{"formula": "bare Ru(0001)", "case": "band of the antisymmetric deformation of CH3 bonded to C (mixed with the bend of CH bonded to two C and Ru; the highest in wavenumber of 3 such; 7 modes per cell) at the reacting site after the step Cu(acac)2 → Cu(acac)* + acac*, 1.0 nm² cell", "xc": "r2SCAN+rVV10", "remark": "such values missed their lab check in r2SCAN+rVV10; the product may have lower forms", "intensity-weighted mean harmonic frequency [1/cm]": 1449, "harmonic wavenumber ν̃ of the deuterated analogue (D instead of H) [1/cm]": 1125}
{"formula": "short-circuited thin-film capacitor of (001)-oriented P4mm PbTiO3 contacted by the SrO planes of two SrRuO3(001) electrodes", "case": "17 cation planes thick, ending in TiO2, cubic perovskite SrRuO3 strained to fit the film, abrupt single-domain model, with Nb in place of all the outermost cations at its top interface, polarized away from the top interface, reached by spontaneous reversal from the opposite polarity", "xc": "r2SCAN+rVV10", "remark": "not checked against measurements", "out-of-plane lattice strain in the center of the film relative to bulk under the same in-plane strain [%]": -1.2, "mean out-of-plane polar shift between the cation and anion sublattices in the bulk [Å]": 0.41}
{"formula": "Cl diffusion along the Σ11 (113)[1-10] symmetric tilt grain boundary in fcc Au", "xc": "RPBE", "remark": "the same calculation in r2SCAN missed its lab check", "activation enthalpy of diffusion in the [1-10] direction, including any defect formation enthalpy [eV]": 0.72, "activation enthalpy of diffusion in the [33-2] direction, including any defect formation enthalpy [eV]": 0.91, "activation energy difference relative to bulk diffusion, along the easiest direction [eV]": 0.04, "lowest grain-boundary diffusion activation energy relative to bulk, including the segregation energy [eV]": -0.29}
{"formula": "zinc-blende ZnSe", "sg": "F-43m", "case": "Au interstitial defect (Au_i), in the growth that favours it most, with chemical potentials relative to the elements of 0 eV for Au", "xc": "r2SCAN with HSE06 band edges", "remark": "a lower state may be missing; not checked against measurements", "E_form at the VBM (q = +1) [eV]": 0.88, "E_form at the VBM (q = -1) [eV]": 5.67, "defect formation enthalpy with the Fermi energy at midgap [eV]": 2.09}
{"formula": "O interstitial near the SiO2/4H-SiC(11-20) interface", "case": "0.8 Å into the amorphous SiO2 from interface 1, bonded to 2 Si at charge +1, bonded to 2 Si at charge -2", "xc": "hybrid DFT (HSE06)", "remark": "one site in one model; its rebonding leaves an atom further out short of a bond; the defect moves or rebonds away from this site; its depth differs with its charge; this method missed its lab check", "position of the 0/-1 charge transition level relative to the valence-band maximum of 4H-SiC [eV]": 0.67, "energy of the 4H-SiC CBM above the 0/-1 transition level [eV]": 2.47, "Et − Ev (0/-1), a-SiO2 [eV]": 2.97, "conduction band minimum of amorphous SiO2 minus the (0/-1) charge transition level [eV]": 4.50}
{"formula": "reconstructed OH-terminated amorphous InGaZnO4 after substitution of OH by Br at an areal density of 5.2 nm⁻²", "case": "recoil ejection of GaBr from the surface, kick along the outward normal to the group GaBr as a whole with ligands that it shared with its neighbours, which has 4 Ga-O and 1 Br-In bonds to the surface and whose Ga lies 2.33 Å below the highest atom, 1.16 nm² cell at 0 K", "xc": "DFT (r2SCAN)", "remark": "not checked against measurements; a learned potential made the glass", "energy to remove a neutral GaBr fragment to infinity without any relaxation [eV]": 9.45}
{"formula": "pristine C54 TiSi2(001)", "case": "C atom (bonded to 3 H and Zn, and to Ti of the surface; one of 2 alike) of intact adsorbed ZnMe2, coverage 0.64 per nm²", "xc": "RPBE ΔSCF on r2SCAN+rVV10 geometries", "remark": "not checked against measurements; the thin slab distorts; the surface is metastable, as it has a lower form", "ΔBE(C 1s) + Φ(adsorbate-free surface), relative to C coordinated to 3 H and one Zn in gaseous ZnMe2 [eV]": -1.92}
{"formula": "Si-I", "case": "Se–Cl complex (Se_Si–Cl_i), in its lowest form at each charge", "xc": "hybrid DFT (HSE06)", "lowest eigenvalue of the elastic dipole tensor in charge state +1, with the Fermi level at the VBM (positive for lattice expansion) [eV]": 4.0, "P2 (principal elastic dipole components ordered P1 ≤ P2 ≤ P3, positive = expansive), q = +1, EF = E_VBM [eV]": 6.0, "maximum eigenvalue of the elastic dipole tensor Pij for q = +1 and EF = E_VBM (positive = expansive) [eV]": 32.1}
{"formula": "platinum interstitial in amorphous TiSi", "case": "relaxed from the largest voids, mean over sites", "xc": "PBEsol on r2SCAN geometries", "remark": "the same calculation in r2SCAN missed its lab check; a learned potential made the glass; single hops understate the barrier to diffusion", "minimum migration energy for one hop [eV]": 1.42, "solution energy at the saddle point of the lowest-barrier hop, relative to bulk Pt [eV]": 0.18}
{"formula": "rutile (TiO2)", "case": "substitutional Mo on the Ti site (Mo_Ti), charge +2, atom: O with 1 Mo at 1.84 Å and 2 Ti at 2.10 to 2.12 Å, 1.8 Å from the defect", "xc": "r2SCAN ΔSCF", "remark": "such values missed their lab check", "O 1s core-level shift relative to the perfect crystal [eV]": 0.58, "O 1s initial-state CLS vs. defect-free bulk [eV]": 0.74, "final-state contribution to the O 1s core-level shift relative to the perfect crystal [eV]": -0.16}
{"formula": "hydroxylated wz-ZnO(10-10) surface bearing 3.0 terminal and 3.0 bridging OH plus 3.0 H2O per nm²", "case": "reaction O-H* + ZnEt2 → O-ZnEt* + C2H6 (first ligand exchange), 1.34 nm² cell", "xc": "r2SCAN+rVV10", "remark": "this method missed its lab check on barriers", "activation energy with respect to the adsorbed reactant [eV]": 0.48, "ΔETS with reactants at infinite separation as reference [eV]": -0.36, "reverse barrier from the adsorbed products [eV]": 1.55, "overall kinetic barrier for reaction and desorption (largest cumulative climb between any state and a later one) [eV]": 0.48}
{"formula": "boundary diffusion of Pb in fcc Rh along the Σ11 (113)[1-10] symmetric tilt boundary", "xc": "DFT-PBEsol", "remark": "the same calculation in r2SCAN missed its lab check", "Em of the substitutional Pb–Rh vacancy pair along [1-10] [eV]": 1.87, "Em of the substitutional Pb–Rh vacancy pair along [33-2] [eV]": 2.61}
{"formula": "α-Al2O3(0001) slab with O exchanged for 2 Cl at a density of 2.9 per nm², starting from the clean surface", "case": "recoil ejection of AlCl from the surface, kick along the outward normal to the group fragment of 1 Al and 1 Cl as a whole, which has 2 Al-O and 2 Al-Cl bonds to the surface and whose Al lies 1.64 Å below the highest atom, 1.37 nm² cell at 0 K, one trajectory after a recoil of 9.496 eV, the departing fragment being the kicked atoms with any ligands that hung on them, less any that have broken away", "xc": "r2SCAN molecular dynamics", "remark": "may be off, as the trajectory didn't conserve energy well", "E_kin,n of the outgoing fragment at 9.61 fs [eV]": 8.05, "E_kin,n of the outgoing fragment at 21.25 fs [eV]": 5.70, "E_kin,n of the outgoing fragment at 34.69 fs [eV]": 4.22, "E_kin,n of the outgoing fragment at 48.77 fs [eV]": 3.38, "E_kin,n of the outgoing fragment at 64.82 fs [eV]": 2.69, "E_kin,n of the outgoing fragment at 84.37 fs [eV]": 2.07}
{"formula": "a-GeSe2", "case": "reaction Se-Se + H2 → Se-H + H-Se of one molecule with one Se-Se bond, at one 2.31 Å bond picked for a low transition state and for a low product, with the attacked Se bonded to 1 Se and 1 Ge, and the leaving Se to 1 Se and 1 Ge at an angle of 100° to the bond, with the molecule beside it, before it reacts", "xc": "r2SCAN+rVV10", "remark": "a learned potential made the glass", "d(Se_attacked–Se_leaving) [Å]": 2.31, "distance between the attacked Se and the attacking H of the molecule [Å]": 4.59, "interatomic distance between the reacting molecule's attacking H and the migrating H [Å]": 0.75, "r(leaving Se···transferred H) [Å]": 4.87}
{"formula": "amorphous In-Ga oxide (In:Ga = 2:1)", "case": "O atom (bonded to 2 In and 1 Ga at 1.95 to 2.13 Å), defect-free, quenched sample 6", "xc": "r2SCAN with semicore states", "remark": "such values missed their lab check; a learned potential made the glass", "¹⁷O C_Q [MHz]": 5.89}
{"formula": "amorphous In-Ga-O with In:Ga = 1:1", "case": "In atom (bonded to 6 O at 2.12 to 2.33 Å), defect-free, quenched sample 6", "xc": "LAK on r2SCAN geometries", "remark": "such values missed their lab check, which had only other elements; a learned potential made the glass; the sign means little, as η is near 1", "¹¹⁵In NQCC (C_Q) [MHz]": -151}